Simulation summary

Formula & Space group & System & Method & Remark & Result \\
\hline
P-for-W substitution in amorphous Ta$_{40}$W$_{35}$Si$_{25}$ & - & site average & PBEsol on r2SCAN geometries & not checked against measurements; a learned potential made the glass; only 2 sites gave a value; sites were chosen for an easy hop of the host's atom & migration barrier into a neighboring W vacancy 0.84 eV \\
SiH$_4$ adsorbed on Cl-precovered (9.9 nm⁻²) Si-terminated CoSi$_2$(111) & - & lateral cell area: 1.12 nm² & rev-vdW-DF2 & the surface itself rearranges; the layer has a lower arrangement that the search missed; may include a further rebuilding of the surface & net Bader charge of the adsorbate 0.01 e; ΔΦ$_{ads}$ 0.00 eV; highest harmonic vibrational frequency of the adsorbate 2181 cm^-1 \\
Ti on the Hf sublattice at the (110) twin boundary of monoclinic HfO$_2$ & - & q = 0, boundary area per solute 1.15 nm² & r²SCAN & not checked against measurements & min E$_{seg}$ vs. substitutional solute in bulk HfO$_2$ (E$_{seg}$ < 0: segregation favored) -0.36 eV \\
3C-SiC(001)-2×1, otherwise covered with H & - & reaction C3H8(g) → CH(CH3)2* + H* (dissociative adsorption) at the two atoms of one dimer (bare Si and bare Si), lateral cell area of 1.52 nm² & RPBE//r2SCAN+rVV10 & not checked against measurements & adsorption energy prior to reaction, negative for binding 0.24 eV; E(product) − E(separated reactants) -1.46 eV \\
gaseous SiOF(OH) & - & name: fluoro(hydroxo)oxosilicon & binary-encounter-Bethe (BEB) theory on Hartree-Fock orbitals with an ωB97M-V threshold & this method missed its lab check & peak electron-impact TICS 6.46 Å² \\
elementary step Ta(CH$_3$O)$_4$(NH$_3$)* → Ta(CH$_3$OH)(CH$_3$O)$_3$(NH$_2$)* on the N termination of ε-TaN(10$\bar{1}$1) & - & - & harmonic transition-state theory on r2SCAN+rVV10//rev-vdW-DF2 & the same calculation in rev-vdW-DF2 missed its lab check on barriers & lg(k$_{fwd}$/s⁻¹) at 200 °C 2.9; lg(k$_{fwd}$/s⁻¹) at 300 °C 4.7; lg(k$_{fwd}$/s⁻¹) at 400 °C 6.0; log10 k$_r$ (s⁻¹) for the reverse reaction at 300 °C 8.2 \\
diamond cubic Si & - & strontium on a lattice site, defect charge +1, 1 unpaired spin, with off-site relaxation of Sr & HSE & rough, as its spin state depends on the k-points & d(Sr–Si) for the nearest Si atom among the neighbours of Sr and of its original site 2.93 angstrom; interatomic distance from Sr to its 2nd nearest Si among the neighbours of Sr and of its original site 2.96 angstrom; strontium–silicon separation for the 3rd to 4th closest Si atoms in the combined coordination environment of Sr and its starting site 3.05 angstrom \\
(101) surface of α-cristobalite SiO$_2$ with 4.9 Q³ silanols per nm² & - & reaction O-Y(C5H5)2* + H2O → O-Y(C5H5)(OH)* + CpH (co-reactant's ligand exchange; following O-H* + YCp3 → O-Y(C5H5)2* + CpH; the grafted Y is bonded to one O and one OH of the surface), lateral cell size 1.63 nm² & rev-vdW-DF2//r2SCAN+rVV10 & not checked against measurements; includes a rearrangement of the surface & adsorption energy prior to reaction (negative values indicate binding) -0.93 eV \\
non-crystalline Ga-Zn oxide of metal composition Ga:Zn = 5:1 & - & H that isn't a hydroxyl's at an O vacancy holding two H (charge +1; with a neutral H atom or a hole on O) & r²SCAN & not checked against measurements; a learned potential made the glass; such forms are almost never the stable ones; some sites aren't minima in HSE06 & mean ¹H Fermi contact hyperfine coupling across 6 sites 576 MHz; ¹H hyperfine Fermi contact term (minimum over 6 sites) 6.0 MHz; A$_{iso}$(¹H) (maximum of 6 sites) 1272 MHz; ¹H isotropic hyperfine coupling (A$_{iso}$) scatter (1σ, N = 6 sites) 513 MHz \\
single Rh interstitial in densified amorphous SiO$_2$ & - & q = +1 e, averaged over the simulation cells & HSE06 on r2SCAN geometries & not checked against measurements; the glass is a bond-switching model & overall barrier to travel 10 Å from the most stable position 0.99 eV \\
O diffusing along a symmetric Σ5 (310)[001] tilt boundary in BCC tantalum & - & - & GGA-PBEsol & the same calculation in r2SCAN missed its lab check & segregation energy referenced to the solute's lowest-energy site in bulk Ta (negative values favor segregation) -0.47 eV \\
zincite (OZn) & - & zinc vacancy complexed with a tin dopant on a zinc site, ground-state structure at each charge state q & DD-r2SCAN & not checked against measurements & relaxation volume of the defect with charge +2, electron chemical potential at the VBM 9.5 Å³; relaxation volume of the defect with charge +2, electron chemical potential at the CBM 14.4 Å³; sensitivity of the defect formation energy to biaxial tensile strain in the (001) plane, charge state +2, electron chemical potential at the VBM -280 meV/%; dE_f/dε for uniaxial stress ∥ [100] (ε > 0 in tension, q = +2, E$_F$ = E$_{VBM}$, min. over orientations) -77 meV/%; max. dE_f/dε over orientations (uniaxial stress ∥ [100], tensile ε > 0, q = +2, E$_F$ = E$_{VBM}$) -77 meV/% \\
gas-phase dissociative electron attachment e⁻ + Hf(OMe)4(thf) → Hf(OMe)4⁻ + THF & - & thf: tetrahydrofuran & PBE0-D3(BJ)//ωB97X-D3(BJ) & not checked against measurements & thermochemical onset at 0 K 1.18 eV \\
hydroxylated monoclinic ZrO$_2$($\bar{1}$11) surface (4.5 bridging OH/nm²) & - & O atom (bonded to S) of intact adsorbed MeSO3H, adsorption density 0.75 nm⁻² & PBEsol ΔSCF on r2SCAN+rVV10 geometries & its lab check passed, but had no case like this; at best metastable, as a reacted form is lower; a bond of the surface opens & binding energy E$_b$ of the oxygen 1s level with respect to the vacuum level of the surface without adsorbates (calibrated to one measured line) 537.01 eV; O 1s core-level shift with respect to the substrate line 2.18 eV \\
V_O + Cl near the interface of o-HfO$_2$(100) on amorphous SiO$_2$ & - & in o-HfO$_2$, 0.7 Å away from interface 1 & r²SCAN & one site in one model; the same calculation in HSE06 missed its lab check & (+1/-1) charge transition level above the VBM of orthorhombic HfO$_2$ 4.69 eV \\
C$_2$H$_5$-precovered Ru(0001) (4.9 C$_2$H$_5$ per nm²) with adsorbed CH$_3$CH(CH$_3$)OH & - & lateral cell area: 1.02 nm² & optB88-vdW//rev-vdW-DF2 & the same calculation in rev-vdW-DF2 missed its lab check on clean surfaces; the layer has a lower arrangement that the search missed; the search may have missed a lower arrangement of the layer & chemisorption or physisorption energy (negative if bound) -0.70 eV; ΔΔE_ads vs. clean surface (positive = weaker binding) 0.26 eV \\
vapor-phase ligand metathesis of WO2Cl2 with GeH4 giving WH(O)2Cl and GeH3Cl & - & - & CCSD(T)//ωB97X-D3(BJ) & not checked against measurements & enthalpy change from reactants to products at 298 K 63.7 kJ mol⁻¹ \\
reaction Cu(P(CH3)3)(acac)* → Cu(CH3C(O)CHC(CH2)O)(P(CH3)3)* + H* on Al-terminated θ-CuAl2(001) precovered with 5.5 CH3 per nm² & - & 1.83 nm² cell, acac: acetylacetonate & harmonic transition-state theory on rev-vdW-DF2 & this method missed its lab check on clean surfaces' barriers; the surface itself rearranges; the layer rearranges into a higher form than its reference, and a lower one may exist; may be too fast, as any rise to the separated fragments isn't counted & log10 of the unblocked reaction probability per gas-surface encounter at 300 °C (no blocking by the layer) 0.0 \\
F-terminated Ge(100)-(2×1) (one F per dimer atom) & - & etch step (*Ge)2(*GeF)GeF + MeOH(g) → (*Ge)2(*GeF)Ge(OCH3) + HF(g) (MeOH replacing F), 1.28 nm² slab model & transition-state theory on RPBE//r2SCAN+rVV10 & r2SCAN+rVV10 missed its lab check on barriers & decadic logarithm of the barrier-crossing frequency per vacant site in s⁻¹ from the gas at 1 Torr and 25 °C -5.5; decadic logarithm of the barrier-crossing frequency per vacant site in s⁻¹ from the gas at 1 Torr and 250 °C -2.6; decadic logarithm of the barrier-crossing frequency per vacant site in s⁻¹ from the gas at 1 Torr and 600 °C -0.9 \\
α-quartz GeO$_2$ & - & oxygen vacancy, total magnetic moment 1 μB for q = +1 and 0 μB for q = 0, metastable configuration at q = 0 & HSE & one charge is never the lowest (negative U); such values missed their lab check & relaxation energy in charge state +1, from the equilibrium geometry of charge state 0 1.33 eV; mean number of phonons emitted (Huang–Rhys factor) on relaxing in charge state +1 from the charge 0 geometry 50; effective vibrational quantum ħΩ at charge +1 along the generalized coordinate Q between charge states +1 and 0 22 meV; relaxation energy in charge state 0, from the equilibrium geometry of charge state +1 1.33 eV; mean number of phonons emitted (Huang–Rhys factor) on relaxing in charge state 0 from the charge +1 geometry 47; effective vibrational quantum ħΩ at charge 0 along the generalized coordinate Q between charge states +1 and 0 24 meV \\
Ta5N6 & P63/mcm & Si migration by the interstitial mechanism & PBEsol on r2SCAN geometries & not checked against measurements; a lower path may be missing; may be a little too low, as the path may rely on the cell's periodic images & in-plane migration barrier, (001) plane 3.75 eV; E$_m$ (3D), upper bound 9.14 eV; dissolution energy of Si at the rate-limiting saddle point (reference: bulk silicon) 6.15 eV \\
a-CaMgSi$_2$O$_6$ & - & reaction Mg-O + NH3 → Mg-NH2 + H-O of one molecule with one Mg-O bond, typical site, 1.96 Å Mg–O bond between the attacked Mg (bonded to 4 O) and the leaving O (bonded to 1 Si, 1 Mg and 1 Ca, at 104° and 127° to the bond) & r2SCAN+rVV10 & barely checked against measurements; a learned potential made the glass; other bonds change too; probably about 0.2 eV too low, to judge by coupled cluster on molecules; the search is unsure in glasses with a metal; the attacked bond doesn't fully break & energy of the transition state with respect to the separated reactants (free molecule and glass) 1.67 eV \\
non-crystalline Ga-Zn oxide of metal composition Ga:Zn = 1:2 & - & Zn atom (bonded to 4 O at 1.92 to 2.22 Å), non-defective cell, melt-quench realization 6 & HSE06 on r2SCAN geometries & such values missed their lab check; a learned potential made the glass & C_Q (e²qQ/h) of ⁶⁷Zn 26.7 MHz \\
fluorinated monoclinic ZrO2(-111), with 18.0 F per nm² & - & reaction Zr(dmae)2* + 2 F* → Zr vacancy + ZrF2(dmae)2(g) (dmae = 2-dimethylaminoethoxide) at a top Zr atom (originally bonded to 6 F; already out on the surface, 6.4 Å from its lattice site), in a rebuilt form of the surface, 1.33 nm² cell & HSE06-D3(BJ)//r2SCAN+rVV10 & not checked against measurements; includes a rearrangement of the surface; the surface has many rebuilt forms, and lower ones may exist; the surface is metastable, as it has a lower form & energy required for desorption of the etch product 3.99 eV \\
the reaction CH3CC* → CH2CC* + H* on Hf/N-terminated HfN(100) & - & - & r2SCAN+rVV10//rev-vdW-DF2 & the same calculation in rev-vdW-DF2 missed its lab check & forward activation barrier from the adsorbed reactant 1.01 eV \\
cubic diamond (C) & - & tungsten on a lattice site, charge +1, spin 1/2, about D2d symmetry, nucleus: C with 4 C at 1.54 to 1.56 Å, 2.96 Å from the atom with the most spin, mean of 8 alike & r2SCAN on HSE06 geometries & in a test radical the isotropic part was over 25% off the all-electron value & isotropic ¹³C hyperfine coupling constant 1.20 MHz; dipolar ¹³C hyperfine coupling constant T (A∥ = a$_{iso}$ + 2T) 0.72 MHz \\
O$_2$Ti & P4$_2$/mnm & mode I cleavage on (001), rutile type, stepped fracture surface in a 4.60 by 9.19 Å cell & HSE06 on r2SCAN geometries & not checked against measurements; may depend on the slab's thickness & ideal work of separation to form two relaxed surfaces in the most favorable configuration found with r2SCAN 2.74 J/m² \\
ZrCl$_4$ on bare WC(0001) (W termination) & - & associative (non-dissociative) adsorption at 1.14 nm⁻² & vdW-DF2 & partly dissociated, with a bond stretched by over 18%; at best metastable, as a reacted form is lower in r2SCAN+rVV10 & shortest interfacial Zr-W bond, adsorbate Zr to substrate W 2.90 angstrom \\
hexagonal GaN & - & molybdenum dopant on a gallium site, charge +1, spin 1, about C3v symmetry, nucleus: N with 4 Ga at 1.93 to 1.96 Å, 4.49 Å from the atom with the most spin, mean of 6 alike & r2SCAN on HSE06 geometries & in a test radical the isotropic part was over 25% off the all-electron value & ¹⁴N isotropic hyperfine coupling constant 0.61 MHz; ¹⁴N dipolar HFCC A$_{dip}$ (A∥ = A$_{iso}$ + 2A_dip) 0.11 MHz \\
bilayer of SnSSe (S-Sn-Se from the bottom) on SnSSe (Se-Sn-S from the bottom) in AcB CbA stacking & - & stacking order: bottom → top, anions: uppercase & optB86b-vdW & not checked against measurements & wavenumber of the rigid-layer shear mode 14.8 cm^-1; interlayer breathing frequency ω$_{LB}$ in the rigid-layer model 28.7 cm^-1 \\
OsSi & Pm$\bar{3}$m & suspended 0.81 nm diameter [100]-oriented nanowire, 12-atom Os$_6$Si$_6$ repeat unit & r²SCAN & not checked against measurements; magnetic here, unlike the bulk, perhaps spuriously & E − E$_{bulk}$ per atom at 0 K 0.985 eV/atom; effective surface energy γ$_{eff}$ at 0 K (excess energy per nominal area) 2.52 J/m² \\
RuO$_4$ on clean Cu(100) & - & associative (non-dissociative) adsorption at 0.99 nm⁻² & vdW-DF2 & - & shortest interfacial O-Cu bond, adsorbate O to substrate Cu 1.98 angstrom \\